Formula & Space group & Functional & R2SCAN gap without the coupling [eV] \\
\hline
Sn2Ru3Ta2 & R3m & r²SCAN & 0.49 \\
Ca3O6S & Cmc2_1 & r²SCAN & 3.43 \\
KGeSe3 & P-1 & r²SCAN & 1.62 \\
Ba2GeS3F2 & Pnma & r²SCAN & 3.07 \\
C11H13ClN2O5S & P-1 & r²SCAN & 2.19 \\
CsAuI6 & P-1 & r²SCAN & 0.84 \\
C11H18Cl2N4OZn & P-1 & r²SCAN & 4.68 \\
AlSrLiSb2 & P3m1 & r²SCAN & 0.29 \\
Th3CeS8 & I4/mmm & r²SCAN & 1.04 \\
α-Cs2CdI4 & P21/m & r²SCAN & 3.29 \\
C12H10N10Zn & P-1 & r²SCAN & 3.42 \\
La2LuRhO6 & P21/c & r²SCAN & 2.13 \\
BiInCo2Nb2 & I-42d & r²SCAN & 0.92 \\
ordered Rb0.5Li0.5AcS2 & Cmcm & r²SCAN & 2.56 \\
LaK2P2S7 & P2_1/c & r²SCAN & 2.66 \\
strontium tungstate & P2_1/c & r²SCAN & 5.29 \\
ordered Cs0.5K0.5BBr4 & P-3 & r²SCAN & 5.38 \\
AuSiP & R3m & r²SCAN & 1.08 \\
C7H14N2O4 & P-1 & r²SCAN & 4.78 \\
InSrKCl6 & P-31c & r²SCAN & 4.48 \\
C16H16Cl2N2O3 & P-1 & r²SCAN & 2.82 \\
ordered Sn0.5Ge0.5F3 & C2/c & r²SCAN & 5.01 \\
C5H16CdCl2O9P2 & P-1 & r²SCAN & 5.02 \\
SrCeF6 & Fm-3m & r²SCAN & 3.60 \\